| compound | case | theory | remark | Ge 3d5/2 binding energy (referenced to the vacuum level of the adsorbate-free surface, calibrated to one measured line) [eV] | Ge 3d5/2 binding energy shift relative to the substrate peak [eV] | initial-state contribution to the substrate-referenced germanium 3d5/2 binding-energy shift [eV] | final-state contribution to the Ge 3d5/2 core-level shift relative to the substrate peak [eV] |
|---|---|---|---|---|---|---|---|
| bare (100)-oriented germanium surface with asymmetric dimers in a primitive (2×2) pattern | surface Ge atom (bonded to 3 Ge, and to C of the adsorbate; 0.4 Å below the adsorbate-free surface's top heavy atom; one of 2 alike) beside intact adsorbed benzene, areal coverage of 0.78 per square nanometer | r2SCAN ΔSCF on r2SCAN+rVV10 geometries | a 3p hole stands in for the 3d one | 33.70 | -0.10 | -0.19 | 0.09 |